DFT results

reaction Sc(CH3)Cp2* + H* → ScCp2* + CH4* on Al/Sc-terminated Al3Sc(111) by RPBE//rev-vdW-DF2 (remark: this method puts whole depositions too far uphill) => reaction energy (each species adsorbed separately) -0.68 eV